crystal, case, method, La-N distance [Å]
gaseous La(NH2)⁺, "doublet, cation of: amidolanthanum", ωB97X-D3(BJ), 2.182